r2SCAN+U run on clinopyroxene MnCaSi2O6, (11-1)-oriented surface finished: surface formation energy = 1.04 J/m2
r²SCAN run on Ti3PbO7 [C2/c, no. 15], (10-1)-oriented surface finished: surface formation energy = 0.73 J/m2
r²SCAN run on In2Ca3N3 [I4/mmm, no. 139], (001)-oriented surface finished: surface formation energy = 0.96 J/m2
r²SCAN run on Ca3ZnO [Pm-3m], (110) surface finished: surface formation energy = 0.73 J/m2
r2SCAN+rVV10 run on GaZn2CuTe4 [I-42m, no. 121], (110)-oriented surface finished: surface formation energy = 0.47 J/m2
r²SCAN run on NbLi3Se4 [Pna21, no. 33], (010)-oriented surface finished: surface formation energy = 0.25 J/m2
r²SCAN run on ReV3Hf2 [P63/mmc, no. 194], (10-10)-oriented surface finished: surface formation energy = 2.45 J/m2
r²SCAN run on SnY2Sb [Cmcm, no. 63], (010)-oriented surface finished: surface formation energy = 0.65 J/m2
r²SCAN run on Nd2Hf2O7 [Fd-3m], (331) surface finished: surface formation energy = 1.40 J/m2
r2SCAN+rVV10 run on Mg4Ge2Te3 [P63/mmc, no. 194], (11-22)-oriented surface (remark: perhaps lowered by a distortion) finished: surface formation energy = 0.59 J/m2
r2SCAN+rVV10 run on BiPb2NaS4 [P2/m, no. 10], (100)-oriented surface finished: surface formation energy = 0.49 J/m2
r2SCAN+U run on perovskite FeMn2SbO6, (011)-oriented surface finished: surface formation energy = 1.19 J/m2
r2SCAN+rVV10 run on Mg2TeS [Pna21, no. 33], (120)-oriented surface finished: surface formation energy = 0.55 J/m2
r²SCAN run on MgNb2O6 [Pbcn], (311) surface finished: surface formation energy = 1.09 J/m2
r²SCAN run on LiMg2Hf2TaN6 [Fddd], (311) surface finished: surface formation energy = 1.44 J/m2
r²SCAN run on Ga6CdMg16PbAg8S32 [P-42m, no. 111], (110)-oriented surface finished: surface formation energy = 0.58 J/m2
r2SCAN+rVV10 run on CuBaP [P63/mmc, no. 194], (10-13)-oriented surface finished: surface formation energy = 0.92 J/m2
r²SCAN run on Ga2Li2GeS6 [Fdd2, no. 43], (011)-oriented surface finished: surface formation energy = 0.41 J/m2
r²SCAN run on PbCu15ZnGa8Al7Te32 [P-4], (111) surface (remark: may be polar) finished: surface formation energy = 0.44 J/m2
r2SCAN+rVV10 run on YB3O6 [C2/c], (010) surface finished: surface formation energy = 0.83 J/m2
r²SCAN run on AlCu3Tb3Si2 [Cmc21, no. 36], (111)-oriented surface finished: surface formation energy = 1.47 J/m2
r²SCAN run on Y5Si3C [P63/mcm], (20-21) surface finished: surface formation energy = 1.20 J/m2
r²SCAN run on SnIr18Ni8 [Immm, no. 71], (001)-oriented surface, NM calculation finished: surface formation energy = 2.43 J/m2
r2SCAN+rVV10 run on Hg3As4O12I2 [P-1, no. 2], (001)-oriented surface finished: surface formation energy = 0.10 J/m2